Compound & System & Functional & Remark & F-Zr ICOHP (avg.), added F attached to 1 Zr [eV] & Average covalent bond order ICOBI between F and Zr for newly added F bonded to 1 Zr \\
\hline
initially clean m-ZrO$_2$($\bar{1}$11) with an adsorbed HF density of 0.8 × 10¹⁴ cm⁻² & 1.33 nm² supercell & r²SCAN+rVV10 & from a provisional projection & -4.51 & 0.52 \\